Calculated properties

According to HSE, cubic double perovskite Sr2AlTaO6 (+2% strain along the [110] axis, no transverse cell relaxation) has an E_onset (α = 10 μm⁻¹) of 5.461 eV, a reflectance at 589 nm of 11.61 %, an index of refraction n for 589 nm light of 2.034, an extinction coefficient at 589 nm of 0.000, an index of refraction n for 193 nm light of 2.088 and an extinction coefficient at 193 nm of 1.616. At the mBJ level, AuRhO2 (R-3m) (+5.4% shear strain between [1-100] and [0001]) shows an E_onset (α = 10 μm⁻¹) of 1.919 eV, a reflectance at 589 nm of 36.80 %, an index of refraction n for 589 nm light of 3.812, an extinction coefficient at 589 nm of 0.985, an index of refraction n for 193 nm light of 1.822 and an extinction coefficient at 193 nm of 1.061. According to r²SCAN, monoclinic Al1 As1 P1 Sc1 (Cm) has an E_onset (α = 10 μm⁻¹) of 1.459 eV, a reflectance at 589 nm of 44.17 %, an index of refraction n for 589 nm light of 4.469, an extinction coefficient at 589 nm of 1.451, an index of refraction n for 193 nm light of 1.519 and an extinction coefficient at 193 nm of 2.316. According to GGA-PBEsol, orthorhombic Cu1 Lu1 O3 (Pbcm) (shear strain of +1.5% between the [010] and [001] directions) has an E_onset (α = 10 μm⁻¹) of 1.274 eV, a reflectance at 589 nm of 33.12 %, an index of refraction n for 589 nm light of 2.287, an extinction coefficient at 589 nm of 1.695, an index of refraction n for 193 nm light of 2.147 and an extinction coefficient at 193 nm of 0.681.